DFT results

Calculations on a neutral In vacancy (site 2 of 2) in ZnIn2Te4 [I-4] (35-atom cell) with PBEsol yield a mean outward NN displacement Δr around the defect of -0.659 angstrom and a largest displacement magnitude among host-lattice atoms of 1.015 angstrom.
Calculations on ordered Hf<sub>0.5</sub>Ti<sub>0.5</sub>Br<sub>0.5</sub>Cl<sub>3.5</sub> [No. 1] with PET-MAD-S 1.6+D3(BJ) (machine-learned potential) yield a VRH shear modulus G of 7.13 GPa, a Hill-averaged Young's modulus of 17.90 GPa, a highest Γ-point phonon frequency of the simulation cell of 447.9 1/cm and a formation energy referenced to the P2 phases of HfTiCl<sub>8</sub> and HfTiBr<sub>8</sub> of 3.303 meV/atom.
Calculations on delafossite CoO<sub>2</sub>Pd [No. 166] with PBE (remark: doubtful) yield a DOS within ~0.2 eV of E<sub>F</sub> of 0.200 states/eV per atom.
With SevenNet-0 (machine-learned potential), we obtain for F-site C in FLi<sub>2</sub> [No. 164] (1-in-9 replacement) a substitution energy of 7.7 eV.
Calculations on the (110) facet of HP3-silicon disulfide (12.0-Å-thick slab) with PBE yield a nearest-neighbor distance averaged over all atoms of 2.105 angstrom, a film thickness t from the outermost nuclear positions of 11.85 angstrom and a shortest interatomic distance of 1.953 angstrom.
Calculations on Al<sub>2</sub>AsGaSb<sub>2</sub> [No. 156] with PBEsol (remark: doubtful: it includes the strain energy of another functional's geometry) yield an enthalpy of formation of -0.2 eV/atom.
Calculations on the (11-20) facet of AgCu<sub>2</sub>Sn [No. 187] (4.1-Å-thick slab) with PBEsol yield an E<sub>surf</sub> of 1.0 J/m2.
Calculations on the (11-20) facet of Cl<sub>2</sub>CuLi [No. 156] (3.9-Å-thick slab) with PBE yield an E<sub>surf</sub> of 0.1 J/m2.
With PBEsol, we obtain for HfTi2Co3Ge2Si [Pm] a crystal density of 8.523 g/cm³, a nearest-neighbor distance averaged over all atoms of 2.416 angstrom, an a-axis length of 6.058 angstrom, a cell parameter along the b axis of 3.767 angstrom, a c of 6.126 angstrom and a ∠(a, c) of the conventional cell of 119.5 degrees.
Calculations on ordered Ge<sub>2.5</sub>Si<sub>1.5</sub>C [No. 160] with PBE+D3 (remark: doubtful: it includes the strain energy of another functional's geometry) yield an enthalpy of formation of 0.5 eV/atom.
With LDA, we obtain for a neutral missing O atom (site 2 of 4) in ordered ZrGe<sub>0.5</sub>Si<sub>0.5</sub>O<sub>4</sub> [No. 35] (24-atom simulation cell, with respect to the elemental phases) (remark: doubtful: it includes the strain energy of another functional's geometry) a formation energy E<sub>f</sub> of 4.1 eV.
With PBE, we obtain for a (110) thin film of AgMgTiTl (~10 Å thick, outermost Tl replaced by Pb) (remark: doubtful) an electronic density of states at the Fermi level N(E<sub>F</sub>) of 0.762 states/eV per atom.
With PBE, we obtain for a neutral O vacancy (site 2 of 3) in Sn3GeO8 [Immm] (24-atom cell) a mean outward NN displacement Δr around the defect of -0.016 angstrom and a largest displacement magnitude among host-lattice atoms of 0.576 angstrom.
With PBE, we obtain for CNNbZr [No. 156] an a-axis length of 3.146 angstrom, a c of 5.466 angstrom, a crystal density of 7.448 g/cm³, a nearest-neighbor distance averaged over all atoms of 2.248 angstrom and a mean separation ⟨d⟩ between niobium and its 6 closest neighbors of 2.241 angstrom.
With r2SCAN, we obtain for N-site S (next to 2 Hf, 1 Ti and 3 Zr) in ordered Hf<sub>0.25</sub>Zr<sub>0.5</sub>Ti<sub>0.25</sub>N [No. 10] (doped with 25% sulfur) an a-axis length of 5.722 angstrom, a cell parameter along the b axis of 3.300 angstrom, a c of 5.743 angstrom, an average nearest-neighbor distance at the 6-coordinate dopant site of 2.524 angstrom and a per-atom volume change ΔV/V<sub>0</sub> of 13.63 %.
Calculations on the (11-20) surface of MgAu2TiGe2 [R3m] (4.3 Å film) with RPBE yield an E<sub>vac</sub> − E<sub>VBM</sub> of 4.4 eV.